compound & space group & case & method & remark & result \\
\hline
4H-SiC & P6$_{3}$mc, no. 186 & Be dopant on a Si site, 4H polytype, charge 0, C1 symmetry, local vibrational mode: the 2nd highest of 2, mostly of atoms other than the defect's Be, in a phonon gap & DFT-r2SCAN & the ground state's spin is unsure & share of the mode's kinetic energy (on a C 1.87 Å from the defect's Be) 0.31; share of the mode's kinetic energy (on a C 1.96 Å from the defect's Be) 0.17; share of the mode's kinetic energy (on the defect's Be) 0.08; share of the mode's kinetic energy (on a C 2.09 Å from the defect's Be) 0.04 \\
HfZrO$_{4}$ & Pc, no. 7 & complex of a La dopant on a Zr site and a C dopant on an O site, polar orthorhombic phase, Hf and Zr in alternate (001) planes, charge -1, at a 4-fold site of O, C1 symmetry, local vibrational mode: the only one, an asymmetric Hf-C-Zr stretch & DFT-r2SCAN & - & share of the mode's kinetic energy (on the defect's C) 0.86 \\
AlAs & - & complex of H at an interstitial site and a vacancy on the As sublattice, charge 0, C2v symmetry, local vibrational mode: the 3rd highest of 7, a bend or wag of H across its bonds to Al and Al & DFT-r2SCAN & the cell may be too small; may depend on the cell's size and k-points & share of the mode's kinetic energy (on the defect's H) 0.97; angle of the motion from a ⟨110⟩ direction (for the defect's H) 0 degrees \\
cubic Y2O3 & Ia-3 & F on O's site next to Si on Y's site, charge -2, C1 symmetry, local vibrational mode: the 2nd highest of 2 found about its light atoms, mainly a stretch of O-Si & DFT-r2SCAN & the structure may be metastable in r2SCAN; may lie within the host's longitudinal optical band & share of the mode's kinetic energy (on an O 1.78 Å from the defect's Si) 0.38; share of the mode's kinetic energy (on a nearby O, the higher in share of 2 such) 0.13; share of the mode's kinetic energy (on the defect's Si) 0.13; share of the mode's kinetic energy (on a nearby O, the lower in share of 2 such) 0.03 \\
InP & - & complex of a vacancy on the In sublattice and a P-on-In antisite, charge -1, Cs symmetry, local vibrational mode: the 8th highest of 10 found about its light atoms, mostly of atoms other than the defect's P, in a phonon gap & DFT-r2SCAN & further local modes may be missing & share of the mode's kinetic energy (on a P 2.29 Å from the defect's P, the higher in share of 2 such) 0.31; share of the mode's kinetic energy (on a P 2.29 Å from the defect's P, the lower in share of 2 such) 0.30; share of the mode's kinetic energy (on a P 2.28 Å from the defect's P) 0.08; share of the mode's kinetic energy (on a nearby P) 0.07 \\
Ge & - & complex of F at an interstitial site and a substitutional C dopant, at the measured lattice, charge +1, Cs symmetry, local vibrational mode: the 2nd highest of 4 & DFT-r2SCAN & - & share of the mode's kinetic energy (on the defect's C) 0.84; share of the mode's kinetic energy (on the defect's F) 0.09; share of the mode's kinetic energy (on a Ge 1.87 Å from the defect's F) 0.02; share of the mode's kinetic energy (on a Ge 2.08 Å from the defect's C) 0.02; angle of the motion from a ⟨100⟩ direction (for the defect's C) 14 degrees \\
GaAs & - & complex of a S dopant on an As site and a Be dopant on a Ga site, charge 0, C3v symmetry, local vibrational mode: the highest of 2, 2-fold degenerate & DFT-r2SCAN & - & share of the mode's kinetic energy (on the defect's Be) 0.93 \\
c-In$_{2}$O$_{3}$ & - & complex of an O self-interstitial and a W dopant on an In site, charge +1, C1 symmetry, local vibrational mode: the 4th highest of 5, mostly of atoms other than the defect's O & DFT-r2SCAN & - & share of the mode's kinetic energy (on an O 2.31 Å from the defect's O) 0.27; share of the mode's kinetic energy (on an O 2.59 Å from the defect's O) 0.24; share of the mode's kinetic energy (on an O 2.39 Å from the defect's O) 0.08; share of the mode's kinetic energy (on the defect's O) 0.08; share of the mode's kinetic energy (on an O 2.51 Å from the defect's O) 0.06; share of the mode's kinetic energy (on a nearby O) 0.04 \\
α-Al$_{2}$O$_{3}$ & R$\bar{3}$c, no. 167 & complex of a F dopant on an O site and a C dopant on an O site, charge -3, C1 symmetry, local vibrational mode: the highest of 2 & DFT-r2SCAN & - & share of the mode's kinetic energy (on the defect's C) 0.81; share of the mode's kinetic energy (on an Al 1.89 Å from the defect's C) 0.06; share of the mode's kinetic energy (on an Al 1.91 Å from the defect's C) 0.02; angle of the motion from the c axis (for the defect's C) 46 degrees \\
GaN & - & complex of a Si dopant on a Ga site and a Mn dopant on a Ga site, charge 0, Cs symmetry, local vibrational mode: the 3rd highest of 8, mainly a stretch of N-Si & DFT-r2SCAN & may lie within the host's longitudinal optical band & share of the mode's kinetic energy (on an N 1.78 Å from the defect's Si, the higher in share of 2 such) 0.46; share of the mode's kinetic energy (on an N 1.78 Å from the defect's Si, the lower in share of 2 such) 0.21; share of the mode's kinetic energy (on the defect's Si) 0.13 \\
zincblende SiGe & - & complex of a P dopant on a Ge site and a B dopant on a Ge site, an ordered alloy, charge 0, Cs symmetry, local vibrational mode: the 4th highest of 10, mostly of atoms other than the defect's B and P & DFT-r2SCAN & - & share of the mode's kinetic energy (on a nearby Si) 0.07; share of the mode's kinetic energy (on a Si 2.36 Å from the defect's P, the higher in share of 2 such) 0.06; share of the mode's kinetic energy (on a Si 2.10 Å from the defect's B, the highest in share of 3 such) 0.05; share of the mode's kinetic energy (on a Si 2.10 Å from the defect's B, the 2nd highest in share of 3 such) 0.05; share of the mode's kinetic energy (on a Si 2.10 Å from the defect's B, the 3rd highest in share of 3 such) 0.05; share of the mode's kinetic energy (on the defect's P) 0.05 \\
fluorite CaF$_{2}$ & - & complex of a vacancy on the F sublattice and an O dopant on a F site, charge -1, C2v symmetry, local vibrational mode: the 2nd highest of 3 & DFT-r2SCAN & - & share of the mode's kinetic energy (on the defect's O) 0.60; share of the mode's kinetic energy (on a Ca 2.23 Å from the defect's O, the higher in share of 2 such) 0.04; share of the mode's kinetic energy (on a Ca 2.23 Å from the defect's O, the lower in share of 2 such) 0.04; angle of the motion from a ⟨110⟩ direction (for the defect's O) 1 degrees \\
ZnO & - & complex of a S dopant on an O site and a Na dopant on a Zn site, charge +1, C1 symmetry, local vibrational mode: the 2nd highest of 3 found about its light atoms, in a phonon gap & DFT-r2SCAN & - & share of the mode's kinetic energy (on the defect's S) 0.62; share of the mode's kinetic energy (on a Zn 2.29 Å from the defect's S) 0.14; share of the mode's kinetic energy (on an O 1.72 Å from the defect's S) 0.09; share of the mode's kinetic energy (on a Zn 2.31 Å from the defect's S) 0.03; angle of the motion from the c axis (for the defect's S) 56 degrees \\
CdTe & - & complex of a vacancy on the Te sublattice and a P dopant on a Te site, charge +1, Cs symmetry, local vibrational mode: the 3rd highest of 4 found about its light atoms, mainly a stretch of Cd-P & DFT-r2SCAN & - & share of the mode's kinetic energy (on the defect's P) 0.85; share of the mode's kinetic energy (on a Cd 2.52 Å from the defect's P) 0.11; share of the mode's kinetic energy (on a Cd 2.46 Å from the defect's P) 0.03; angle of the motion from a ⟨111⟩ direction (for the defect's P) 16 degrees \\
alpha-quartz GeO2 & P3121 & B on Ge's site, charge -1, C2 symmetry, local vibrational mode: the 3rd highest of 4, in a phonon gap & DFT-r2SCAN & - & share of the mode's kinetic energy (on the defect's B) 0.42; share of the mode's kinetic energy (on an O 1.48 Å from the defect's B) 0.17; share of the mode's kinetic energy (on an O 1.47 Å from the defect's B) 0.15; share of the mode's kinetic energy (on an O 1.49 Å from the defect's B, the higher in share of 2 such) 0.06; share of the mode's kinetic energy (on an O 1.49 Å from the defect's B, the lower in share of 2 such) 0.05; angle of the motion from the c axis (for the defect's B) 60 degrees \\
GaP & - & complex of a Te dopant on a P site and a N dopant on a P site, charge +1, Cs symmetry, local vibrational mode: the 2nd highest of 3 & DFT-r2SCAN & - & share of the mode's kinetic energy (on the defect's N) 0.90; angle of the motion from a ⟨110⟩ direction (for the defect's N) 1 degrees \\
monoclinic ZrO$_{2}$ & - & complex of a N dopant on an O site and a Mg dopant on a Zr site, charge +3, at a 3-fold site of O, C1 symmetry, local vibrational mode: the highest of 3 & DFT-r2SCAN & - & share of the mode's kinetic energy (on the defect's N) 0.56; share of the mode's kinetic energy (on an O 1.26 Å from the defect's N) 0.34; share of the mode's kinetic energy (on an O 1.27 Å from the defect's N) 0.10 \\
alpha-quartz SiO$_{2}$ & - & complex of Cu at an interstitial site and a C dopant on a Si site, charge 0, C1 symmetry, local vibrational mode: the highest of 3, mainly a stretch of O-C & DFT-r2SCAN & - & share of the mode's kinetic energy (on the defect's C) 0.51; share of the mode's kinetic energy (on an O 1.28 Å from the defect's C) 0.40; angle of the motion from the c axis (for the defect's C) 47 degrees \\
AlN & - & complex of a Ti dopant on an Al site and a Si dopant on an Al site, charge -1, C1 symmetry, local vibrational mode: the only one, mainly a stretch of N-Si & DFT-r2SCAN & - & share of the mode's kinetic energy (on an N 1.68 Å from the defect's Si) 0.70; share of the mode's kinetic energy (on the defect's Si) 0.22; angle of the motion from the c axis (for the defect's Si) 67 degrees \\
2H-WS$_{2}$ & - & complex of a vacancy on the S sublattice and a C dopant on a S site, 2H polytype, at the measured lattice, charge -1, Cs but nearly C3v symmetry, local vibrational mode: the 3rd highest of 3 & DFT-r2SCAN & - & share of the mode's kinetic energy (on the defect's C) 0.87; share of the mode's kinetic energy (on a W 1.97 Å from the defect's C, the higher in share of 2 such) 0.04; share of the mode's kinetic energy (on a W 1.97 Å from the defect's C, the lower in share of 2 such) 0.04; share of the mode's kinetic energy (on a W 1.96 Å from the defect's C) 0.03; angle of the motion from the c axis (for the defect's C) 3 degrees \\